A Ta-for-Y substitution (Ta_{Y}) (next to 4 P) in Y₄AsP₂ [P2₁/m] (1 out of 16) was studied in DFT-PBEsol, where its average DOS within approximately ±0.4 eV of the Fermi level equals 0.620 states/eV per atom.

Within DFT (LDA), SnSeTe [P2₁/m] is found to have an atomic volume of 27.9 Å^3/atom.

A (10-11) surface slab of CoNi₂Al₂ (thickness: approx. 9 Å, indexing: ordered cell, substitution: Si for outermost Al) was studied in DFT-PBEsol, where its workfunction equals 4.68 eV.

Within DFT (r2SCAN), the SrVCoP₂(100) surface [I-4m2] (slab thickness = 7.6 Å) is found to have a computed E_g of 0.00 eV.

A neutral interstitial H atom (Hᵢ) in Hf₆O [R-3] (O-rich environment, 28 atoms per supercell) was studied in DFT (r2SCAN), where its energy of formation equals -0.26 eV.

Mn3Fe4 [I4mm] was studied in DFT-PBEsol (remark: doubtful), where its atomic volume equals 10.4 Å^3/atom.

Neutral interstitial As (Asᵢ) in La₂Pd₄GeAs₃ [P-4m2] (30-atom simulation cell) was studied in DFT-PBEsol, where its average DOS within approximately ±0.4 eV of the Fermi level equals 0.405 states/eV per atom.

Within PET-MAD-S 1.6 (machine-learned potential), HfZrPt2AlBi [I-4] is found to have a modulus of rigidity (Hill average) of 47.72 GPa, a Hill Young's modulus E_H of 127.4 GPa, a maximum zone-centre vibrational frequency of the computational cell of 311.0 cm⁻¹, a ΔE_mix vs. I-42d Zr₂Pt₂AlBi and I-42d Hf₂Pt₂AlBi of 2.317 meV per atom, a Poisson's ratio from the Hill-averaged bulk and shear moduli of 0.335 and a polycrystalline longitudinal sound velocity of 4.065 km s⁻¹.

Within rev-vdW-DF2, a (11-20) surface slab of BaSr₂Cu (~9 Å thick, indexed on the ordered crystal's axes) is found to have a computed E_g of 0.00 eV.

SrLaZn₂Si₂ [P-3m1] was studied in hybrid DFT (HSE06) (remark: doubtful: it includes the strain energy of another functional's geometry), where its formation enthalpy equals -0.58 eV/atom.

Within hybrid DFT (HSE06), Pt₅Pd [P4/mmm] is found to have an average DOS within approximately ±0.4 eV of the Fermi level of 1.198 states/eV per atom.

A sheet of ZrNb2Te6 [C2/m] (1 layer) was studied in HSE06+D3(BJ) (remark: doubtful: the cells may differ in a second way, such as a distortion that only some of them made, so their differences needn't come from the stated change), where its average DOS within approximately ±0.2 eV of the Fermi level equals 0.565 states/eV per atom.

the Pt₈In(100) surface [I4/mmm] (slab thickness = 16.8 Å) was studied in r2SCAN+SOC, where its average DOS within approximately ±0.2 eV of the Fermi level equals 1.047 states/eV per atom.

the KGaH₂(001) surface [Cmcm] (slab thickness = 13.5 Å) was studied in DFT (r2SCAN), where its z_max − z_min of the slab's atomic positions equals 11.66 angstrom and its shortest interatomic distance equals 1.624 angstrom.

A neutral Na monovacancy (V_{Na}) in Na₂TiF₆ [P-31m] (pure-element reservoirs, 27-atom supercell) was studied in DFT-PBEsol, where its energy of formation equals 6.43 eV.

Within hybrid DFT (HSE06), the Pd₂Te₃(10-11) surface [R-3c] (slab thickness = 5.8 Å) is found to have an average DOS within approximately ±0.2 eV of the Fermi level of 0.449 states/eV per atom.

Within HISS, the TaPt₈(001) surface [I4/mmm] (slab thickness = 7.8 Å) is found to have a workfunction of 5.34 eV.

TiRuIrSn [I-4m2] was studied in DFT (r2SCAN), where its average DOS within approximately ±0.4 eV of the Fermi level equals 0.328 states/eV per atom.

A neutral Zn interstitial in SrPd2Zn [C2/m] (36-atom cell, from the pure elements) was studied in PET-OMat-S (machine-learned potential), where its energy of formation equals 2.00 eV.

A Ni-for-Ir substitution (Ni_{Ir}) in La₂Ir₃Ga [R-3m] (1 out of 12) was studied in hybrid DFT (HSE06), where its energy of substitution equals 0.81 eV.

Within hybrid DFT (HSE06), hexagonal La₂O₃ [P-3m1] is found to have a computed min. direct gap of 5.438 eV. Experimentally, La2O3 (C-form, Ia-3) has an optical gap of 5.6 eV (film, onset of strong absorption, UV absorption edge).

Within evGW@r2SCAN, SiO₂ [P6₃22] is found to have a computed maximum gap around the Fermi energy of 9.578 eV and a computed energy gap between occupied and unoccupied states of 9.578 eV. Measurements on SiO2 (hexagonal, P3121) find a band gap of 8.9 eV (direct).

A Cr-for-Zn substitution (Cr_{Zn}) in wurtzite ZnS (doped with 25% chromium) was studied in PBEsol+DMFT, where its max. long-lived d moment (PM state) equals 3.881 Bohr magnetons and its maximum instantaneous local moment of a d shell equals 4.010 Bohr magnetons.

Within DFT-PBEsol, a neutral C monovacancy (V_{C}) in anti-CdI2-type CTa₂ (Ta-rich environment, 27 atoms per supercell) is found to have an energy of formation of 1.16 eV.

Within hybrid DFT (HSE06), a Ge-for-Ga substitution (Ge_{Ga}) in ZnGaNO [Pca2₁] (1 out of 8) (remark: doubtful: it includes the strain energy of another functional's geometry) is found to have an energy of substitution of 1.87 eV.

CaZnO₂ [Pnma] was studied in TM, where its computed min. direct gap equals 2.142 eV.

Within hybrid DFT (HSE06), La₂Pd₅Zn₂ [P4/mmm] is found to have an average DOS within approximately ±0.4 eV of the Fermi level of 0.383 states/eV per atom.

Within MS-PBEl, the (110) surface of Nb2MoNi [P4/mmm] (9.1 Å film) is found to have a computed E_g of 0.00 eV.

Within hybrid DFT (HSE06), Ba₃Mg₄La [P4/mmm] is found to have an average DOS within approximately ±0.2 eV of the Fermi level of 0.695 states/eV per atom.

Within r2SCAN+D3(BJ), a two-dimensional crystal of Sn₂S₃Se [P-1] (2-layer) is found to have an electron affinity χ of 5.35 eV.

Mg₇CuSi₄ [Cm] (middle pair) was studied in DFT (r2SCAN), where its average DOS within approximately ±0.4 eV of the Fermi level equals 0.261 states/eV per atom.

Sn substituting for Zn in Mg5Ag5Zn2 [C2/m] (1 in 6) was studied in SOGGA11, where its energy of substitution equals -0.51 eV.